* thallium hexafluoroantimonate (TlSbF₆) in No. 12: DFT (PBEsol) mh* (harmonic average over directions) 2.086 m_0